DFT results

RbPb4CuTe5 (I-4) by r²SCAN => effective hole mass mh* along the direction of largest mass 2.05 m₀, valence-band DOS effective mass 6.34 m₀, separation ΔE between the top valence band and the next lower band at the hole band edge 0.14 eV, smallest energy separation to the next band among states near the valence band maximum 0.00 eV, electron Fermi surface complexity factor 6.4
CuTe2Cl (P21/c) by r²SCAN+rVV10 => effective hole mass mh* along the direction of largest mass 3.45 m₀, separation ΔE between the top valence band and the next lower band at the hole band edge 0.11 eV, minimum energy separation to the next conduction band for states near the CBM 0.33 eV, smallest energy separation to the next band among states near the valence band maximum 0.00 eV, limited electron DOS mass 0.73 m₀
Na2Pd3O4 (Immm) by r²SCAN => effective hole mass mh* along the direction of largest mass 22.58 m₀, separation ΔE between the top valence band and the next lower band at the hole band edge 1.03 eV, minimum energy separation to the next conduction band for states near the CBM 0.72 eV, smallest energy separation to the next band among states near the valence band maximum 0.73 eV, heavier-carrier mean m* 2.14 m₀
La2FePdO6 (C2/m) by r²SCAN => effective hole mass mh* along the direction of largest mass 2.45 m₀, separation ΔE between the top valence band and the next lower band at the hole band edge 1.53 eV, minimum energy separation to the next conduction band for states near the CBM 0.93 eV, smallest energy separation to the next band among states near the valence band maximum 1.16 eV